First-principles data

OsFeP4 (space group P2/m) was studied in PBEsol+U, where its theoretical electronic band gap equals 0.62 eV.